Simulation summary

monoclinic Cd5HgS3TeSe2 (Pm)
functional: PBE
theoretical density: 5.454 g/cm³
mean nearest-neighbour distance: 2.616 Å
lattice constant a: 7.522 Å
cell parameter along the b axis: 4.352 Å
cell length c: 10.64 Å
β (conventional cell): 90.19 degrees

ZrCo6Si2Ge4 (P-6m2)
functional: LDA
theoretical density: 8.370 g/cm³
mean nearest-neighbour distance: 2.377 Å
lattice constant a: 4.908 Å
cell length c: 7.527 Å
avg. distance from Ge to its 6 NNs: 2.439 Å
avg. distance from Si to its 6 NNs: 2.355 Å

monoclinic GeBiSbTe4 (C2/m)
functional: rev-vdW-DF2
theoretical density: 6.816 g/cm³
mean nearest-neighbour distance: 3.012 Å
lattice constant a: 27.57 Å
cell parameter along the b axis: 4.324 Å
cell length c: 7.504 Å
β (conventional cell): 95.34 degrees

Ru3Ti2Al (P-3m1)
functional: PBEsol
theoretical density: 8.557 g/cm³
mean nearest-neighbour distance: 2.575 Å
lattice constant a: 4.294 Å
cell length c: 5.175 Å
avg. distance from Al to its 8 NNs: 2.625 Å
avg. distance from Ti to its 8 NNs: 2.612 Å

tetragonal Y2AsPO8 (I-4m2)
functional: PBEsol
theoretical density: 4.557 g/cm³
mean nearest-neighbour distance: 1.739 Å
lattice constant a: 6.985 Å
cell length c: 6.149 Å
avg. distance from As to its 4 NNs: 1.701 Å
avg. distance from P to its 4 NNs: 1.555 Å

tetragonal ordered Al0.5In0.5 (P4/mmm)
functional: PBEsol
theoretical density: 5.556 g/cm³
avg. distance from In to its 12 NNs: 3.111 Å
avg. distance from Al to its 12 NNs: 3.111 Å

MgZn2Si3N6 (Cm)
functional: PBE+D3(BJ)
theoretical density: 4.237 g/cm³
mean nearest-neighbour distance: 1.778 Å
lattice constant a: 5.289 Å
cell parameter along the b axis: 9.159 Å
cell length c: 5.522 Å
β (conventional cell): 108.6 degrees

Ta4C3N (Fmm2)
functional: PBEsol
theoretical density: 14.41 g/cm³
mean nearest-neighbour distance: 2.234 Å
lattice constant a: 5.716 Å
cell parameter along the b axis: 6.004 Å
cell length c: 10.39 Å
avg. distance from C to its 6 NNs: 2.245 Å

hexagonal CsHfBr3 (P63/mmc)
functional: PBEsol
theoretical density: 5.841 g/cm³
mean nearest-neighbour distance: 2.924 Å
lattice constant a: 7.961 Å
cell length c: 5.709 Å
avg. distance from Hf to its 8 NNs: 2.773 Å

monoclinic BaSr2Co3O6 (C2)
functional: LDA
theoretical density: 5.715 g/cm³
mean nearest-neighbour distance: 1.997 Å
lattice constant a: 9.568 Å
cell parameter along the b axis: 5.479 Å
cell length c: 6.488 Å
β (conventional cell): 90.81 degrees

CsRbSnI6 (F-43m)
functional: PBEsol
theoretical density: 4.784 g/cm³
mean nearest-neighbour distance: 3.136 Å
lattice constant a: 11.51 Å
avg. distance from Cs to its 12 NNs: 4.070 Å
avg. distance from Rb to its 12 NNs: 4.070 Å

triclinic ordered Sn0.5Si0.25Ge0.25O2 (P1)
functional: PBEsol
theoretical density: 3.564 g/cm³
mean nearest-neighbour distance: 1.782 Å
lattice constant a: 5.227 Å
cell parameter along the b axis: 5.239 Å
cell length c: 9.146 Å
avg. distance from Si to its 4 NNs: 1.632 Å

orthorhombic ordered Si0.5Ge0.5O2 (C2221)
functional: PBEsol
theoretical density: 3.126 g/cm³
mean nearest-neighbour distance: 1.648 Å
lattice constant a: 7.065 Å
cell parameter along the b axis: 7.070 Å
cell length c: 7.007 Å
avg. distance from Si to its 4 NNs: 1.629 Å

tetragonal AgAuHgSiTe4 (I-4)
functional: LDA
theoretical density: 7.376 g/cm³
mean nearest-neighbour distance: 2.607 Å
lattice constant a: 6.218 Å
cell length c: 12.16 Å
avg. distance from Ag to its 4 NNs: 2.679 Å
avg. distance from Au to its 4 NNs: 2.668 Å

tetragonal ordered In0.8Al0.2As0.8Sb0.2 (I-4)
functional: PBEsol
theoretical density: 5.363 g/cm³
mean nearest-neighbour distance: 2.571 Å
lattice constant a: 9.611 Å
cell length c: 6.086 Å
avg. distance from As to its 4 NNs: 2.601 Å

Pb2ZrRuO6 (I4/m)
functional: PBEsol
theoretical density: 8.976 g/cm³
mean nearest-neighbour distance: 2.117 Å
lattice constant a: 5.663 Å
cell length c: 8.108 Å
avg. distance from Pb to its 12 NNs: 2.849 Å